crystal; space group; theory; remark; result
GeVO₄; I-4, #82; r2SCAN+U; -; "elastic constant (C11) 39.0 GPa; elastic constant (C12) -5.8 GPa; elastic constant (C13) 16.0 GPa; elastic constant (C33) 58.4 GPa; elastic constant (C44) 9.0 GPa; elastic constant (C66) 10.6 GPa"
ordered Na₀.₅Li₁.₅PbO₃; C2/m, #12; r2SCAN shifted to the HSE06 gap; -; "onset of direct absorption at 1 per μm 3.22 eV; calculated onset above band gap 0.36 eV; onset of direct absorption at 10 per μm 3.69 eV; direct absorption at 589 nm 0.00 per μm; efficiency of an ideal solar cell 0.5 μm thick by direct absorption 2.9 %"
LaMgPd2Si2; P-3m1; DFT-r2SCAN; -; "shear modulus 49.3 GPa; Young's modulus 128 GPa; Poisson ratio 0.30; density 6.37 g/cm³; hydrostatic bulk modulus 107 GPa; universal anisotropy index 0.74"
Dy₃CuGeS₇; P6₃, #173; r2SCAN shifted to the HSE06 gap; 4f levels left out; "onset of direct absorption at 1 per μm 3.13 eV; calculated onset above band gap 0.28 eV; onset of direct absorption at 10 per μm 3.59 eV; direct absorption at 589 nm 0.00 per μm; efficiency of an ideal solar cell 0.5 μm thick by direct absorption 3.2 %"
Zr2VNi9; P4/mmm; DFT-r2SCAN; -; "nearest neighbours (Ni–Ni) 2.50 Å; nearest neighbours (V–Ni) 2.50 Å; nearest neighbours (Zr–Ni) 2.59 Å"
Y₃Mg₃RhZn₂; P-62m, #189; DFT-r2SCAN; -; "interband ε2 (0.5 eV) 53; interband ε2 (0.75 eV) 50; interband ε2 (1 eV) 41; interband ε2 (1.25 eV) 18; interband ε2 (1.5 eV) 14; interband ε2 (2 eV) 14"
Ca₂NiIn₃; Pmm2, #25; DFT-r2SCAN; -; "states at the Fermi level per eV per atom of its element (Ca 3d) 0.32; states at the Fermi level per eV per atom of its element (Ni 3d) 0.79; states at the Fermi level per eV per atom of its element (In 5s) 0.034; states at the Fermi level per eV per atom of its element (In 5p) 0.45"
Y₄Rh₂Au; R-3m, #166; DFT-r2SCAN; -; bulk modulus 87 GPa
Na₃(HSO₄)(SO₄); P2₁/c, #14; r2SCAN shifted to the HSE06 gap; -; "onset of direct absorption at 1 per μm 8.71 eV; calculated onset above band gap 1.53 eV; onset of direct absorption at 10 per μm 9.53 eV; direct absorption at 589 nm 0.00 per μm; efficiency of an ideal solar cell 0.5 μm thick by direct absorption 0.0 %"
BaFe(SeO₄)₂; P-1, #2; r2SCAN+U; -; "shear modulus 28.3 GPa; Young's modulus 72.1 GPa; Poisson ratio 0.27; density 4.75 g/cm³; hydrostatic bulk modulus 50.8 GPa; universal anisotropy index 0.98"
LaAgIn; Imm2; DFT-r2SCAN; -; energy of formation -0.5 eV/atom
LiRu3O8; P21/c; DFT-r2SCAN; -; "field gradient Vzz (Li) 0.071 ×10²¹ V/m²; field gradient's asymmetry (Li) 0.46; quadrupole coupling size (Li) 0.068 MHz; highest NQR line (Li) 0.035 MHz"
CsRbPuO3; C2/c; r2SCAN+U; -; "mean Bader charge (Cs) 0.81 e; mean Bader charge (Rb) 0.85 e; mean Bader charge (Pu) 2.27 e; mean Bader charge (O) -1.31 e"
Fe₂CoAl₈; C2/m, #12; DFT-r2SCAN; -; "mean Bader charge (Fe) -3.11 e; mean Bader charge (Co) -4.11 e; mean Bader charge (Al) 1.29 e"
PbHoCuSe3; Pnma; DFT-r2SCAN; -; volume 24 Å³/atom
Sc5NbGa6; C2/m; DFT-r2SCAN; -; "field gradient Vzz (Nb) 3.44 ×10²¹ V/m²; field gradient's asymmetry (Nb) 0.35; quadrupole coupling size (Nb) 26.6 MHz; highest NQR line (Nb) 4.39 MHz"